anion dissociation (ReOF₄⁻ → ReOF₃⁻ + F, gas phase) by ωB97M-V//ωB97X-D3(BJ) (remark: not checked against measurements) => reaction energy for dissociation at 0 K 4.55 eV
an isolated pair of neutral Co and Tc atoms, lowest electronic state found, relative to the separate atoms by scalar-relativistic r2SCAN (remark: not checked against measurements; r2SCAN's free Co atom has a configuration that isn't the lowest in CCSD(T); r2SCAN's free Tc atom has a configuration that isn't the lowest in CCSD(T)) => potential energy of interaction with the atoms 1.5 Å apart 5.068 eV, potential energy of interaction with the atoms 1.6 Å apart 1.790 eV, potential energy of interaction with the atoms 1.8 Å apart -0.988 eV, potential energy of interaction with the atoms 2 Å apart -2.296 eV
the gas-phase dissociation RuCp(allyl)⁺ → RuCp + allyl⁺ by ωB97M-V//ωB97X-D3(BJ) (remark: not checked against measurements) => reaction energy for dissociation at 0 K 5.09 eV
amorphous In-Ga-Zn-O (In:Ga:Zn = 3:1:2), In atom (bonded to 4 O at 2.00 to 2.10 Å), defect-free, melt-quenched sample 5 by r²SCAN (remark: such values missed their lab check, which had only other elements; a learned potential made the glass) => ¹¹⁵In quadrupolar coupling constant C_Q 239 MHz, electric field gradient asymmetry parameter 0.17
gas-phase dissociative ionization e⁻ + SbCl2(OMe) → SbCl(OMe) + Cl⁺ + 2 e⁻ by CCSD(T)//ωB97X-D3(BJ) (remark: not checked against measurements) => thermodynamic energy threshold E_thr at 0 K 16.47 eV
amorphous InGaZnO4, O atom (bonded to 1 Ga and 2 Zn; 3.12 Å from the defect) at interstitial H (charge -1; as H on metal; nearest metals Ga at 1.6 Å, Ga at 2.1 Å, Zn at 3.3 Å, In at 3.3 Å and Ga at 3.3 Å) by LAK on r2SCAN geometries (remark: such values missed their lab check; a learned potential made the glass; usually not the lowest form at this charge) => NQCC C_Q for ¹⁷O 4.52 MHz
Si2 adsorbed on Rh(111) by rev-vdW-DF2 (remark: this method missed its lab check; an adsorbate's atoms are at most weakly bonded to each other; some starts fell apart, so it may be short-lived) => ΔEf [SiH₄(g)/H₂(g) reference] -2.88 eV
isolated neutral Mg–Ar atom pair, minimum-energy electronic state among those found by scalar-relativistic r2SCAN => energy of the HOMO with the atoms 1.5 Å apart -3.68 eV, energy of the HOMO with the atoms 1.6 Å apart -3.68 eV, energy of the HOMO with the atoms 1.8 Å apart -3.71 eV, energy of the HOMO with the atoms 2 Å apart -3.80 eV, energy of the HOMO with the atoms 2.2 Å apart -3.94 eV, energy of the HOMO with the atoms 2.4 Å apart -4.10 eV
CsCl-type LiAg (space group Pm3̄m, No. 221) by r²SCAN (remark: not checked against measurements) => resistivity–mean free path product, constant-λ approximation 9.72 ×10⁻¹⁶ Ω m²
the aqueous equilibrium [Ni(C2H6O7P2)(H2O)4] ⇌ [Ni(C2H5O7P2)(H2O)4]⁻ + H⁺, ligand, in any protonation state: 1-hydroxyethane-1,1-diphosphonate by ωB97M-V/SMD//B3LYP-D4 with no outer waters and a literature proton hydration energy (remark: this method missed its lab check; the method's mean absolute error on like measurements is 4.1 log units) => pK_a at 25 °C 5.1, standard Gibbs energy of reaction (ΔrG°) at 25 °C 28.9 kJ/mol
the gas-phase reaction TaBr5 + H2 → TaHBr4 + HBr by ωB97M-V//PBE0-D3(BJ) in PySCF (remark: not checked against measurements) => reaction enthalpy ΔHr at T = 298 K 97.2 kJ/mol
amorphous In-Zn oxide (In:Zn = 1:2), Zn atom (bonded to 5 O at 2.00 to 2.30 Å), defect-free, quenched sample 2 by HSE06 on r2SCAN geometries (remark: such values missed their lab check; a learned potential made the glass) => nuclear quadrupole coupling constant C_Q of ⁶⁷Zn 17.1 MHz
substitutional silver on an tantalum site in a-TaC, unweighted average over sites by PBEsol on r2SCAN geometries (remark: not checked against measurements; a learned potential made the glass) => substitutional energy with respect to bulk silver and bulk tantalum 3.44 eV
the aqueous conversion of [Y(NH2OH)(H2O)7]³⁺ (square antiprismatic, singlet, ligand bound by 1 O on N, protonated at amine N) to [Y(NH2OH)(H2O)6]³⁺ (capped octahedral, singlet, ligand bound by 1 O on N, protonated at amine N), balanced by liquid water; ligand, in any protonation state: hydroxylamine by LC-ωPBE-D3(BJ)/SMD//B3LYP-D4 with no outer waters (remark: not checked against measurements) => ΔG° at 25 °C 0.9 kJ/mol
amorphous ternary oxide containing indium and gallium in a mole ratio of 3 to 1, O atom (neighbours In at 2.12 Å (which has 5 O), In at 2.15 Å (6 O), In at 2.31 Å (5 O), In at 2.33 Å (5 O); 2.76 Å from the defect) at an O vacancy holding one H (charge +1; as H on metal; the missing O was bonded to 3 In and 1 Ga; nearest metals In at 2.0 Å, In at 2.2 Å, In at 2.3 Å, Ga at 2.9 Å and In at 3.7 Å) by r2SCAN ΔSCF (remark: not checked against measurements; a learned potential made the glass; without the cell's charged background, about 0.2 eV higher per unit of positive charge) => ΔEB(O 1s) with respect to the pristine-film O average -0.11 eV
polar orthorhombic Hf₀.₅Zr₀.₅O₂ (space group Pca2₁), (101) film, -2% biaxial strain, one Hf₁₆Zr₁₆O₆₄ SQS by r2SCAN+rVV10 (remark: not checked against measurements) => lattice parameter a 5.249 Å, b-axis lattice parameter 4.939 Å, c lattice parameter 5.055 Å
ZrAl (space group Cmcm), 0.2 at.% excess Zr by r2SCAN + dilute-defect thermodynamics (remark: this method missed its lab check on diffusion in compounds) => Q_eff (E_f + Em) for diffusion via Al vacancies, ∥ a, 300 °C 3.68 eV, Q_eff (E_f + Em) for diffusion via Zr vacancies, ∥ a, 300 °C 5.34 eV, total effective activation energy Qa for diffusion parallel to the a axis by the Al antisite/vacancy defect pair at 300 °C, sum of formation and migration terms 7.87 eV, total effective activation energy Qa for diffusion parallel to the a axis by the Zr antisite/vacancy defect pair at 300 °C, sum of formation and migration terms 2.98 eV, Ea,eff(Al_i, ∥a, 300 °C), formation plus migration 3.89 eV, Ea,eff(Zr_i, ∥a, 300 °C), formation plus migration 4.16 eV
wurtzite AlN with Sc on 20.8% of the cation sites, stress-free, one quasi-random Al38Sc10N48 cell, uniform polarization reversal through the layered hexagonal structure by r2SCAN+rVV10 => Ps along c (ΔP/2) 120.7 μC/cm2, mean anion displacement relative to the cations 1.117 Å, Z* of an anion averaged over its travel -2.99 e
wurtzite GaN (space group P63mc), Ir on Ga's site, net spin 1 μB at charge +1 and 2 μB at charge 0 by DD-r2SCAN (remark: such values missed their lab check) => Franck–Condon relaxation energy in charge state +1 after a vertical transition from charge state 0 0.65 eV, mean number of phonons emitted (Huang–Rhys factor) on relaxing in charge state +1 from the charge 0 geometry 21, energy of the effective phonon mode at charge +1, 1D configuration coordinate for the +1/0 transition 27 meV, Franck–Condon relaxation energy in charge state 0 after a vertical transition from charge state +1 0.63 eV, mean number of phonons emitted (Huang–Rhys factor) on relaxing in charge state 0 from the charge +1 geometry 20, energy of the effective phonon mode at charge 0, 1D configuration coordinate for the +1/0 transition 27 meV
Pca2_1 Hf₀.₅Zr₀.₅O₂:(La,Ga) with 6.25% La and 6.25% Ga on the cation sublattice and 3.12% charge-compensating V_O on the O sublattice, σ = 0, one Hf₁₄Zr₁₄La₂Ga₂O₆₂ SQS supercell, coherent polarization reversal with polar/spacer layer exchange by GGA-PBEsol (remark: not checked against measurements) => ferroelectric switching barrier 24.4 meV per formula unit, relative energy of the reversed state (initial state = 0, dopants not redistributed) 10.1 meV per formula unit, Ps along c (ΔP/2) 43.4 μC/cm2
isolated neutral P–Ba atom pair, lowest electronic state found, relative to the separated-atom limit by scalar-relativistic CCSD(T) (remark: not checked against measurements; less sure, as one determinant describes the pair poorly) => potential energy of interaction with the atoms 1.6 Å apart 15.38 eV
bare AlN(101̄0) slab, recoil ejection of N from the surface, 12.51 eV N recoil perpendicular to and away from the surface, site 0.84 Å below the outermost atom, 4 N–Al surface bonds, cell area 0.93 nm², 0 K, one run by r2SCAN molecular dynamics => out-of-plane kinetic energy of the nitrogen atom at 4.18 fs 11.26 eV, out-of-plane kinetic energy of the nitrogen atom at 8.67 fs 9.40 eV, out-of-plane kinetic energy of the nitrogen atom at 12.77 fs 7.39 eV, out-of-plane kinetic energy of the nitrogen atom at 18.54 fs 5.28 eV, out-of-plane kinetic energy of the nitrogen atom at 25.34 fs 3.61 eV, out-of-plane kinetic energy of the nitrogen atom at 32.28 fs 2.31 eV
Si₃Ge (space group P-4m2) in which Al replaces 0.694% of the Si atoms (2.5×10²⁰ cm⁻³), ordered alloy, periodic array of neutral dopants, site beside 2 Si and 2 Ge, at the undoped r2SCAN lattice, site symmetry mm2, no spin-orbit coupling by TASK on r2SCAN geometries (remark: not checked against measurements; another form is close in energy, and other methods may prefer it) => energy shift of the top of the valence band on doping, with the cores of the host atoms lined up 0.058 eV, unfolded weight at the valence band edge Ev 93 %, Al share of the VB edge 1.3 %, shift of the conduction band minimum on doping, referenced to the host atomic cores 0.019 eV, spectral weight retained by the conduction band edge 99 %, Al-projected weight of the conduction-band edge 0.3 %
4H-SiC, defect pair of silicon-site arsenic and the oxygen interstitial, 4H polytype, charge +1, C1 symmetry, local vibrational mode: the only one, an asymmetric C-O-Si stretch by HSE06 at r2SCAN's lattice => harmonic vibrational frequency 1354 cm^-1
amorphous Al2O3 with 7.2 OH per nm², reaction O-H* + Ru(EtCp)2 → O-Ru(EtCp)* + EtCpH (Ru(EtCp)2 = bis(ethylcyclopentadienyl)ruthenium) at a full inhibitor layer of acetylacetone (enol) (bound by Hacac + OH* → C5H7O2* + H2O; 3.6 per nm²), 1.11 nm² cell, gas at 10 Pa by transition-state theory on r2SCAN+rVV10 (remark: not checked against measurements; crowded by its periodic images; from a constrained structure, not a true saddle; one patch of a glass that a learned potential made; the final products' energy is unknown; the slab has a lower form; with estimated vibrations) => log10(r_net / s⁻¹) per site at 150 °C, competing reactions neglected -50.4, log10(r_net / s⁻¹) per site at 250 °C, competing reactions neglected -41.2, log10(r_net / s⁻¹) per site at 350 °C, competing reactions neglected -35.0
CF₃C(O)CCO adsorbed on the Cu (111) facet by rev-vdW-DF2 (remark: this method missed its lab check) => E_f (vs. H₂O(g), CH₄(g), HF(g), H₂(g)) 7.85 eV
Ta (space group Im3̄m, No. 229), uniaxial tension along [111] superimposed on a constant hydrostatic pressure of 4 GPa, other stress components relaxed, stress and strain relative to the hydrostatic state by r²SCAN (remark: the structure may change to another form before the highest stress; past the first instability in r2SCAN) => transverse strain ε⊥ orthogonal to [11̄0] and the load under an applied tensile strain of 37.5% -8.9 %, transverse strain ε⊥ orthogonal to [11̄0] and the load under an applied tensile strain of 40% -9.4 %, transverse strain ε⊥ orthogonal to [11̄0] and the load under an applied tensile strain of 42.5% -10.1 %
monoclinic P21/c Hf₀.₅Zr₀.₅O₂ co-doped with Y (12.5%) and Ta (12.5%) on the cation sublattice, cell and ions relaxed to zero stress, single Hf₁₂Zr₁₂Y₄Ta₄O₆₄ SQS cell by LDA (remark: not checked against measurements) => direction-averaged optical permittivity 5.17
ligand-loss step Al(CH₃CH(CH₂)CH₃)3Cl(ad) → Al(CH₃CH(CH₂)CH₃)2Cl(ad) + CH₃CH(CH₂)CH₃(ad) on the Al/Sc-terminated Al₃Sc(111) slab by harmonic transition-state theory on RPBE//rev-vdW-DF2 => log₁₀ of the forward rate constant kf (s⁻¹) at 200 °C 4.3, log₁₀ of the forward rate constant kf (s⁻¹) at 300 °C 5.8, log₁₀ of the forward rate constant kf (s⁻¹) at 400 °C 6.9, common logarithm of the rate constant of the back reaction in s⁻¹ per site, at 300 °C and unit coverages 1.1
Ru on Mo's site in free-standing monolayer 2H-MoSe2 by r2SCAN+rVV10 (remark: not checked against measurements) => formation energy of the neutral defect relative to bulk hcp Ru and bulk bcc Mo 2.33 eV
AlAs coherently grown on (001)-oriented GaAs, model's 48 Al atoms bonded to four As in the AlAs in a stack by PBEsol on HSE06 geometries (remark: atoms' shifts narrowly missed their lab check; one small model of the interface; the frozen core made Al's shifts 12% off in test molecules) => mean initial-state ΔBE(Al 2p) relative to the AlAs interior average -0.02 eV, initial-state Al 2p XPS shift (minimum, referenced to the average peak position inside the AlAs) -0.06 eV, highest initial-state Al 2p core-level shift with respect to the mean in the AlAs interior 0.01 eV
amorphous In-Ga-Zn oxide (In:Ga:Zn = 1:3:2), O atom (neighbours Ga at 1.84 Å (which has 4 O), Ga at 1.93 Å (5 O), Zn at 2.04 Å (5 O)), defect-free, quenched sample 1, 1 eV broadening, energy scale calibrated to ZnO's measured peak by r2SCAN with half a core hole (remark: not checked against measurements; a learned potential made the glass) => O K-edge absorption cross section at the 1st of 6 peaks 0.83 Mb, σ_peak (O K-edge, 2nd of 6 peaks) 0.96 Mb, O K-edge absorption cross section at the 3rd of 6 peaks 0.90 Mb, oxygen K-edge X-ray absorption cross section at peak 4 of 6 0.86 Mb, oxygen K-edge X-ray absorption cross section at peak 5 of 6 0.84 Mb, oxygen K-edge X-ray absorption cross section at peak 6 of 6 0.67 Mb